formula; system; theory; remark; result
the reaction Cu(P(CH3)3)(acac)* → Cu(acac)* + P(CH3)3* on Cu(111); acac: acetylacetonate; r²SCAN+rVV10//rev-vdW-DF2; this method puts whole depositions too far uphill; reaction energy (each species adsorbed separately) -0.10 eV
Si(001)-(2×1)-H surface; reaction SiH2(g) + H* → SiH3* (insertion in a surface bond) at a surface Ge atom next to Si, 2.36 nm² supercell; HSE06-D3(BJ)//r²SCAN+rVV10; "not checked against measurements; a structure isn't fully relaxed"; reaction energy (from the separated reactants to the product) -3.15 eV
splitting of chemisorbed CH2CN into adsorbed CHCN and a hydrogen adatom on Al-terminated RuAl(100); -; RPBE//rev-vdW-DF2; not checked against measurements; reaction energy (each species adsorbed separately) 0.16 eV
otherwise H-covered In0.25Ga0.75N(0001); reaction NH2* + H* → NH3(g) (recombinative desorption) at two neighbouring top atoms (Ga-NH2 and Ga-H), H on three top atoms in four, 1.11 nm² cell; HSE06-D3(BJ)//r²SCAN+rVV10; "not checked against measurements; one random arrangement of the alloy"; "reaction energy (to the separated products) 2.66 eV; reaction energy (to the adsorbed products, before desorption) 0.88 eV; desorption energy of the gaseous product 1.78 eV"
CH3O* dissociation into HCHO* and H* on the Si-terminated C49-TiSi2(021) surface (a < c < b); -; optB88-vdW//rev-vdW-DF2; "not checked against measurements; the surface itself rearranges"; reaction energy (each species adsorbed separately) 0.39 eV
C6* chain scission to CCCC* and C2* over Si-terminated Mo3Si(110); chain-C6: a chain of bare carbon atoms; r²SCAN+rVV10//rev-vdW-DF2; not checked against measurements; reaction energy (each species adsorbed separately) 0.02 eV
chlorine transfer from SiCl2* to the Sc/Si-terminated ScSi(010) surface (c < a < b axis convention) to give SiCl* and Cl*; -; rev-vdW-DF2; "not checked against measurements; the program warned about an electronic state; a bond is so stretched that an adsorbate may be little more than its pieces"; reaction energy (each species adsorbed separately) -1.14 eV
surface reaction SiF_ad → F_ad + Si_ad on the Ni termination of δ-Ni2Si(100) (unit cell with b < a < c); -; r²SCAN+rVV10//rev-vdW-DF2; "not checked against measurements; the surface itself rearranges"; reaction energy (each species adsorbed separately) 0.49 eV